{"formula": "bütschliite K2CaC2O6", "case": "-3% isotropic strain within the (0001) plane", "xc": "DFT (r2SCAN)", "remark": "doubtful", "direction-averaged hole mass mh (harmonic mean) [mₑ]": 2.083}
{"formula": "RuMn2Pd", "sg": "No. 123", "xc": "DFT (PBEsol)", "atomic volume [Å3/atom]": 13.4}
{"formula": "HfTiN2", "sg": "No. 129", "xc": "DFT (r2SCAN)", "atomic volume [Å3/atom]": 10.7}
{"formula": "Pb2Hf2N3F3", "sg": "No. 47", "case": "at 16 GPa", "xc": "DFT (PBEsol)", "theoretical energy gap [eV]": 0.00}
{"formula": "Ni3In2PBr", "sg": "R3m", "case": "+2% biaxial strain in the (0001) plane", "xc": "DFT (LDA)", "electronic density of states near the Fermi level (within about 0.2 eV) [states/eV per atom]": 0.434, "ΔE vs. the undeformed cell [meV/atom]": 5.401}
{"formula": "InGa6AlN8", "sg": "No. 111", "xc": "DFT (PBE)", "atomic volume [Å3/atom]": 12.1}
{"formula": "Ag2CuSn", "sg": "P3m1", "case": "at 6 GPa", "xc": "DFT (r2SCAN)", "volumetric change [%]": -6.054}
{"formula": "Mn3PtN", "sg": "R-3m", "case": "at 8 GPa", "xc": "DFT (LDA)", "total magnetic moment per atom [μB per atom]": 0.00}
{"formula": "Ag2CuAl", "sg": "No. 15", "xc": "PBEsol+D3", "remark": "doubtful: it includes the strain energy of another functional's geometry", "ΔE relative to the Cm ordered structure (100% unlike pairs) [meV/atom]": 2.790}
{"formula": "Pd3Co3Sn2", "sg": "No. 166", "xc": "DFT (PBEsol)", "electronic density of states near the Fermi level (within about 0.2 eV) [states/eV per atom]": 1.202, "spin polarization ratio near the Fermi energy [%]": -65.11, "largest local magnetic moment (spin contribution) [μB]": 1.761}
{"formula": "BiVSe4", "sg": "No. 8", "xc": "PBE+D3(BJ)", "a-axis lattice constant [Å]": 11.80, "b-axis lattice constant [Å]": 3.551, "c-axis lattice parameter [Å]": 6.744, "theoretical density [g/cm3]": 6.907, "⟨dNN⟩ [Å]": 2.550, "interaxial angle β in the conventional cell [degrees]": 101.6}
{"formula": "GaAlBP3", "sg": "No. 156", "xc": "PET-MAD-S 1.6 (machine-learned potential)", "bulk modulus B0 [GPa]": 97}
{"formula": "α-ThSi2", "xc": "DFT (PBEsol)", "C33 [GPa]": 170.5, "C44 [GPa]": 51.56, "Poisson's ratio (Hill)": 0.301, "polycrystalline longitudinal elastic wave velocity vl [km/s]": 4.845, "shear sound speed (polycrystalline) [km/s]": 2.587, "Debye temperature from elastic wave velocities [K]": 317.1}
{"formula": "Ir2Cl3Br3", "sg": "No. 6", "xc": "HSE03", "theoretical energy gap [eV]": 2.26}
{"formula": "GeSi2N4", "sg": "No. 6", "case": "+1.6% strain along [001], no Poisson relaxation", "xc": "DFT (PBEsol)", "⟨dNN⟩ [Å]": 1.763, "shortest Ge–neighbor distance in the first coordination shell [Å]": 1.799, "longest Ge bond length in the first coordination shell [Å]": 1.850}
{"formula": "SrGa2Se4", "sg": "No. 66", "xc": "MACE-MPA-0 (machine-learned potential)", "atomic volume [Å3/atom]": 27.9}
{"formula": "YScTaNbO8", "sg": "No. 3", "case": "under uniaxial strain of -3.6% in the [001] direction", "xc": "DFT (r2SCAN)", "a-axis lattice constant [Å]": 5.057, "b-axis lattice constant [Å]": 5.709, "c-axis lattice parameter [Å]": 4.996, "theoretical density [g/cm3]": 6.172, "⟨dNN⟩ [Å]": 1.951, "shortest O–neighbor distance in the first coordination shell [Å]": 1.869}
{"formula": "Cu2InGaO4", "sg": "No. 164", "case": "-1.2% isotropic strain within the (0001) plane", "xc": "MACE-MPA-0 (machine-learned potential)", "atomic volume [Å3/atom]": 12.7}
{"formula": "VNiAs", "sg": "No. 216", "case": "in the VNiSb lattice", "xc": "SevenNet-l3i5 (machine-learned potential)", "polycrystalline longitudinal elastic wave velocity vl [km/s]": 4.656, "shear sound speed (polycrystalline) [km/s]": 2.031, "Debye temperature from elastic wave velocities [K]": 264.9}
{"formula": "Sn4SSeTe2", "sg": "No. 12", "xc": "DFT (LDA)", "theoretical energy gap [eV]": 0.00}
{"formula": "SnGeSe4", "case": "two-dimensional crystal", "xc": "DFT (LDA)", "theoretical energy gap [eV]": 0.16}
{"formula": "Sn5Ge3", "sg": "No. 8", "xc": "optB88-vdW", "E_f [eV atom⁻¹]": 0.06}
{"formula": "H12CrAs4Cl2I", "sg": "C2/m", "xc": "LAK", "remark": "doubtful: it includes the strain energy of another functional's geometry", "E_f [eV atom⁻¹]": -0.20}
{"formula": "Ga2SeS", "sg": "No. 164", "xc": "PBE+D3(BJ)", "atomic volume [Å3/atom]": 23.0}